DFT results

bare Si(100), with buckled dimers (p(2×2)), one impact of a neutral 15 eV Ar atom, incident along the normal, aimed at a point 0.1 Å from the highest Si atom, on a line that passes 0.10 Å from Si at the top and 1.82 Å from Si 1.4 Å below the top, slab at 0 K, depths below the host's highest atom, negative above it / r2SCAN molecular dynamics (remark: one trajectory, not a mean) / kinetic energy of the projectile (at 74.3 fs): 0.28 eV / kinetic energy of the projectile (at 114.9 fs): 0.24 eV / kinetic energy of the projectile (at 198.9 fs): 0.54 eV / kinetic energy of the projectile (at 267.9 fs): 0.78 eV / kinetic energy of the projectile (at 366.9 fs): 0.82 eV / kinetic energy of the projectile (at 432.9 fs): 0.80 eV
clean Pt(111), one impact of a neutral 6.8 eV Xe atom, incident at 30° from the normal, on a line that passes 0.92 Å from Pt at the top and 1.86 Å from Pt at the top, slab at 0 K, depths below the host's highest atom, negative above it / r2SCAN molecular dynamics (remark: one trajectory, not a mean) / kinetic energy of the projectile (at 1.3 fs): 6.80 eV / kinetic energy of the projectile (at 24.1 fs): 6.85 eV / kinetic energy of the projectile (at 44.5 fs): 6.85 eV / kinetic energy of the projectile (at 65.2 fs): 6.53 eV / kinetic energy of the projectile (at 86.9 fs): 5.15 eV / kinetic energy of the projectile (at 113.9 fs): 1.72 eV
bare W(100), one impact of a neutral 15 eV He atom, incident along the normal, on a line that passes 0.70 Å from W at the top and 1.64 Å from W 1.5 Å below the top, slab at 0 K, depths below the host's highest atom, negative above it / r2SCAN molecular dynamics (remark: one trajectory, not a mean) / kinetic energy of the projectile (at 13.9 fs): 12.34 eV / kinetic energy of the projectile (at 16.6 fs): 12.68 eV / kinetic energy of the projectile (at 24.4 fs): 13.55 eV / kinetic energy of the projectile (at 32 fs): 13.94 eV / kinetic energy of the projectile (at 39.5 fs): 14.31 eV / kinetic energy of the projectile (at 46.9 fs): 14.39 eV
clean Mo(110), one impact of a neutral 25 eV F atom, incident along the normal, aimed at a point 0.1 Å from the highest Mo atom, on a line that passes 0.10 Å from Mo at the top and 1.47 Å from Mo 2.1 Å below the top, slab at 0 K, depths below the host's highest atom, negative above it / r2SCAN molecular dynamics (remark: one trajectory, not a mean) / kinetic energy of the projectile (at 0.5 fs): 27.26 eV / kinetic energy of the projectile (at 4.3 fs): 28.66 eV / kinetic energy of the projectile (at 7.9 fs): 29.24 eV / kinetic energy of the projectile (at 12.8 fs): 1.92 eV / kinetic energy of the projectile (at 19.7 fs): 15.48 eV / kinetic energy of the projectile (at 24.8 fs): 14.48 eV